Simulation summary

[r2SCAN] hexagonal Co2Al5 (P6_3/mmc, No. 194), Ru-on-Al substitution (RuAl) (next to 6 Al and 6 Co), 1-in-20 replacement: substitutional energy = 1.06 eV
[LAK] orthorhombic Ti2MoWGe4Si4 (C222, No. 21) (remark: doubtful: it includes the strain energy of another functional's geometry): formation energy per atom = -0.14 eV per atom
[HSE12] tetragonal SrMgAu5 (I-4m2, No. 119), (100) surface, 7.1 Å thick film (remark: doubtful: it includes the strain energy of another functional's geometry): surface energy = 0.90 J/m²
[PBEsol] In3Ga2AlAs6 (P2), Pb substituting for In (site 2 of 2), 1 in 6 (remark: doubtful): substitutional energy = 1.16 eV
[r2SCAN] tetragonal YScIn6 (P4/mmm, No. 123), Ge-on-In substitution (GeIn) (next to 8 In and 4 Y), 1-in-24 replacement: lattice parameter along the a axis = 4.528 Å, lattice constant c = 9.152 Å, average of the 12 shortest interatomic distances from the doping site = 3.211 Å, ΔV_atom/V_atom = -0.840 %
[PBEsol] tetragonal Mg2LaPt2 (I4/mmm, No. 139), (100) surface, 10.2 Å thick film: surface energy = 1.16 J/m²
[r2SCAN] Cu2MoBr6, Cl substituting for Br in a sheet, 1 in 24: workfunction = 5.87 eV
[PBEsol] rhombohedral Ca3UO6 (R-3, No. 148), Cu-on-Ca substitution (CuCa), 1-in-12 replacement: total spin moment per cell = 1 Bohr magnetons, maximum site-projected spin moment = 0.539 Bohr magnetons
[HISS+SOC] rhombohedral MgCdSeTe (R3m, No. 160), (11-20) surface, 4.4 Å thick film: calculated E_gap = 3.53 eV
[MS0] trigonal Cs2NaMnH6 (P-3m1, No. 164), (11-20) surface, 9.3 Å thick film: maximum site-projected spin moment = 1.963 Bohr magnetons
[HSE06] orthorhombic InGa2Sb3 (Cmc2_1, No. 36), (110) surface, 8.6 Å thick film: avg. NN distance r_NN = 2.655 Å, film thickness (nucleus to nucleus) = 8.150 Å, smallest interatomic separation = 2.589 Å
[mBEEF] cubic CuAuSn (F-43m, No. 216), neutral Sn vacancy (VSn), calculated in a cell of 24 atoms (remark: doubtful): electronic DOS in a window of about ±0.4 eV centered on the Fermi energy = 0.370 states/eV per atom
[r2SCAN+SOC] Ti3Te5 (P-1), S substituting for Te (site 4 of 5), 1 in 20: electronic DOS in a window of about ±0.4 eV centered on the Fermi energy = 0.679 states/eV per atom
[HSE06] tetragonal BeP2 (P4_12_12, No. 92), (001) surface, 12.7 Å thick film: avg. NN distance r_NN = 2.134 Å, film thickness (nucleus to nucleus) = 11.31 Å, smallest interatomic separation = 2.102 Å
[SCAN+rVV10] tetragonal Sc4ZrAg5 (P4/mmm, No. 123), (101) surface, 9.9 Å thick film (remark: doubtful: it includes the strain energy of another functional's geometry): surface energy = 1.71 J/m²
[TM] monoclinic Zn3Ta2O8 (C2/c, No. 15) (remark: doubtful: it includes the strain energy of another functional's geometry): formation energy per atom = -2.21 eV per atom
[PBEsol] cubic B4AsP3 (P-43m, No. 215) (remark: doubtful): static dielectric constant ε_0 = 9.7
[HSE06] CaNbO3 (R3c), (11-20) surface, 8.3 Å film: workfunction = 3.09 eV
[LDA] tetragonal Sc4TiIn5 (P4/mmm, No. 123), (110) surface, 8.8 Å thick film (remark: doubtful: it includes the strain energy of another functional's geometry): surface energy = 1.31 J/m²
[r2SCAN+D3(BJ)] K2Rb2CdP2 (R3m) (remark: doubtful: it includes the strain energy of another functional's geometry): energy relative to the composition-weighted average of Rb4CdP2 and K4CdP2 in their R-3m forms = 7.267 meV atom⁻¹
[HSE06] UPO4Cl (Cmcm), (001) surface, 7.0 Å film: valence band maximum below the vacuum level = 6.65 eV
[r2SCAN+rVV10] monoclinic MgCd2Zn3S6 (Cm, No. 8), neutral Zn vacancy (VZn) (site 1 of 3), 36 atoms per supercell, pure elements as reference (remark: doubtful: it includes the strain energy of another functional's geometry): defect formation energy = 4.80 eV
[SevenNet-l3i5 (machine-learned potential)] SrHf3N4 (P63/mmc), neutral N interstitial, 48-atom cell, from the pure elements: defect formation energy = 1.70 eV
[HSE06] CdZn5S3Se3 (Cm), B substituting for Zn (site 3 of 5), 1 in 15 (remark: doubtful: it includes the strain energy of another functional's geometry): substitutional energy = 4.06 eV
[PBEsol+DMFT] tetragonal Co3Ni (I4/mmm, No. 139), Ga-on-Co substitution (GaCo) (site 2 of 2), 1-in-24 replacement: long-time d-shell moment in the paramagnet (maximum over sites) = 0.971 Bohr magnetons, largest instantaneous d-shell moment m_inst = 1.667 Bohr magnetons
[WC] monoclinic Zr8N3O2 (C2/m, No. 12) (remark: doubtful: it includes the strain energy of another functional's geometry): formation energy per atom = -1.91 eV per atom
[v2-sregTM] orthorhombic PtPd5GeSi2 (Amm2, No. 38), (010) surface, 22.3 Å thick film: workfunction = 4.69 eV
[HSE06] trigonal IrCo4Ag3 (P3m1, No. 156), (11-20) surface, 4.0 Å thick film: calculated E_gap = 0.00 eV
[r2SCAN] monoclinic LaY3Ni4O10 (Pm, No. 6): Hill shear modulus = 66.90 GPa, Hill-averaged Young's modulus = 176.6 GPa, energy relative to the composition-weighted average of La2Ni2O5 and Y2Ni2O5 in their P42/m forms = 9.919 meV atom⁻¹, ν_VRH = 0.320, longitudinal wave speed c_L in a polycrystal = 6.362 km/s, polycrystalline shear wave velocity = 3.273 km/s
[HSE06] orthorhombic SrCaZnPAs (Cmc2_1, No. 36), Cd-on-Zn substitution (CdZn), 1-in-6 replacement (remark: doubtful: it includes the strain energy of another functional's geometry): substitutional energy = 0.30 eV
[r2SCAN] monoclinic In6P4AsSb (C2, No. 5), neutral In interstitial (In_i), 36 atoms per supercell, pure elements as reference (remark: doubtful): defect formation energy = 3.02 eV
[SevenNet-l3i5 (machine-learned potential)] tetragonal NiZnAs (P4/nmm, No. 129), (001) surface, 22.1 Å thick film: surface energy = 0.46 J/m²